{"formula": "NbRu2Ta2W", "sg": "Cmmm, no. 65", "xc": "HSE", "electronic density of states near the Fermi level (within about 0.4 eV) [states/eV per atom]": 0.514}
{"formula": "CoFe14Pt", "sg": "Pm-3m, no. 221", "xc": "r²SCAN", "electronic density of states near the Fermi level (within about 0.4 eV) [states/eV per atom]": 0.589, "spin polarization near the Fermi level [%]": -54.39, "largest atomic spin magnetic moment [μ_B]": 2.887}
{"formula": "HfMgNi4", "sg": "F-43m, no. 216", "case": "neutral antisite nickel on the magnesium sublattice, 24-atom cell", "xc": "mBEEF", "electronic density of states near the Fermi level (within about 0.4 eV) [states/eV per atom]": 0.718}
{"formula": "Pt2ScY", "sg": "P21/m, no. 11", "case": "cobalt substituting for platinum (10-fold site), 1 in 16", "xc": "GGA-PBEsol", "electronic density of states near the Fermi level (within about 0.4 eV) [states/eV per atom]": 0.551}
{"formula": "Al2CMo3", "sg": "P4132, no. 213", "case": "copper substituting for molybdenum, 1 in 12", "xc": "HSEsol", "electronic density of states near the Fermi level (within about 0.4 eV) [states/eV per atom]": 0.371}
{"formula": "Nb4InGaB2", "sg": "P-6m2", "case": "Ge substituting for In, 1 in 4", "xc": "HSE", "electronic density of states near the Fermi level (within about 0.4 eV) [states/eV per atom]": 0.262}
{"formula": "CHf2N3Nb2", "sg": "P4/mmm, no. 123", "case": "zirconium substituting for hafnium (next to 6 N), 1 in 8", "xc": "r²SCAN", "electronic density of states near the Fermi level (within about 0.4 eV) [states/eV per atom]": 0.403}
{"formula": "PdNi2Si2", "sg": "P4/mbm", "case": "neutral Si vacancy, 30-atom cell", "xc": "r²SCAN", "electronic density of states near the Fermi level (within about 0.4 eV) [states/eV per atom]": 0.293}
{"formula": "B2GaMg2Rh5", "sg": "P4/mbm, no. 127", "xc": "MS0", "electronic density of states near the Fermi level (within about 0.4 eV) [states/eV per atom]": 0.253}
{"formula": "NbSb4V", "sg": "Cm, no. 8", "case": "tantalum substituting for niobium, 1 in 6", "xc": "rev-vdW-DF2", "electronic density of states near the Fermi level (within about 0.4 eV) [states/eV per atom]": 0.374}
{"formula": "GeIrTi", "sg": "Pnma, no. 62", "xc": "r²SCAN", "electronic density of states near the Fermi level (within about 0.4 eV) [states/eV per atom]": 0.642}
{"formula": "Al3BaPd2", "sg": "Cmcm, no. 63", "case": "silver substituting for palladium, 1 in 8", "xc": "LAK", "electronic density of states near the Fermi level (within about 0.4 eV) [states/eV per atom]": 0.402}
{"formula": "Co3CuNi2S8", "sg": "R3m, no. 160", "case": "neutral antisite copper on the cobalt sublattice, 28-atom cell", "xc": "r2SCAN+rVV10", "electronic density of states near the Fermi level (within about 0.4 eV) [states/eV per atom]": 0.490}
{"formula": "Ga2In2IrSr", "sg": "Pmma, no. 51", "case": "neutral iridium interstitial, 24-atom cell", "xc": "r2SCAN+SOC", "electronic density of states near the Fermi level (within about 0.4 eV) [states/eV per atom]": 0.191}
{"formula": "Nb14RhTa", "sg": "P4/mmm, no. 123", "case": "neutral niobium vacancy (site 5 of 5), 32-atom cell", "xc": "HISS", "electronic density of states near the Fermi level (within about 0.4 eV) [states/eV per atom]": 0.876}
{"formula": "ordered Ta0.5Nb0.5C", "sg": "P-3m1, no. 164", "case": "oxygen substituting for carbon (next to 4 Nb and 1 Ta), 25% O", "xc": "GGA-PBEsol", "electronic density of states near the Fermi level (within about 0.4 eV) [states/eV per atom]": 0.501}
{"formula": "C8Hf4MoN8Zr11", "sg": "Fmm2, no. 42", "xc": "HSE", "electronic density of states near the Fermi level (within about 0.4 eV) [states/eV per atom]": 0.224}
{"formula": "C14 Laves phase Cr2Ti", "case": "silicon substituting for chromium (6-fold site), 1 in 24", "xc": "r2SCAN+rVV10", "electronic density of states near the Fermi level (within about 0.4 eV) [states/eV per atom]": 0.727}
{"formula": "FeMgPtRh", "sg": "F-43m, no. 216", "case": "zinc substituting for rhodium, 1 in 8", "xc": "r²SCAN", "electronic density of states near the Fermi level (within about 0.4 eV) [states/eV per atom]": 0.622, "spin polarization near the Fermi level [%]": -54.03, "total spin moment ms of the cell [μ_B]": 34.41, "largest atomic spin magnetic moment [μ_B]": 3.514}
{"formula": "FeLiO6PbSn", "sg": "R3, no. 146", "xc": "GGA-PBEsol", "electronic density of states near the Fermi level (within about 0.4 eV) [states/eV per atom]": 0.394, "spin polarization near the Fermi level [%]": -51.10, "largest atomic spin magnetic moment [μ_B]": 1.450}
{"formula": "TaW3S5Se3", "sg": "P1", "case": "neutral Se-on-S antisite (site 2 of 5), 24-atom cell", "xc": "r2SCAN+D3(BJ)-ATM", "electronic density of states near the Fermi level (within about 0.4 eV) [states/eV per atom]": 0.209}
{"formula": "NpOSe", "sg": "P4/nmm, no. 129", "xc": "r²SCAN", "remark": "doubtful", "electronic density of states near the Fermi level (within about 0.4 eV) [states/eV per atom]": 0.811, "spin polarization near the Fermi level [%]": 94.73}
{"formula": "ScHf2Pt2", "sg": "P4/mbm", "case": "neutral Sc vacancy, 30-atom cell", "xc": "HISS", "electronic density of states near the Fermi level (within about 0.4 eV) [states/eV per atom]": 0.564}
{"formula": "Co2CuNb", "sg": "Fm-3m, no. 225", "case": "neutral antisite cobalt on the niobium sublattice, 32-atom cell", "xc": "OFR2", "electronic density of states near the Fermi level (within about 0.4 eV) [states/eV per atom]": 0.733, "spin polarization near the Fermi level [%]": -10.51, "total spin moment ms of the cell [μ_B]": 6.045, "largest atomic spin magnetic moment [μ_B]": 1.979}